InAl2N3 (Imm2), (100) surface, 9.6 Å film by optB86b-vdW → ionization potential (IP) 5.49 eV
scandium monoantimonide (11-20) surface (P6<sub>3</sub>/mmc), d<sub>slab</sub> = 8.2 Å by mBEEF → ionization potential (IP) 4.56 eV
TlF3 (Pnma), (010) surface, 7.1 Å film by vdW-DF-cx → ionization potential (IP) 9.53 eV
B8 magnesium telluride (11-20) surface, d<sub>slab</sub> = 10.5 Å by HSE12s → ionization potential (IP) 5.84 eV
lead(IV) oxide (100) surface (I4/m), d<sub>slab</sub> = 11.2 Å by r²SCAN → ionization potential (IP) 7.49 eV
CdMg<sub>2</sub>S<sub>2</sub>Se (100) surface (Cmc2<sub>1</sub>), d<sub>slab</sub> = 18.5 Å by r²SCAN → ionization potential (IP) 6.42 eV
KCaBrI2 (P21/m), (010) surface, 4.6 Å film by GGA-PBEsol → ionization potential (IP) 6.54 eV
Al<sub>5</sub>As<sub>3</sub>P<sub>2</sub> (100) surface (C2), d<sub>slab</sub> = 17.7 Å by GGA-PBEsol → ionization potential (IP) 4.86 eV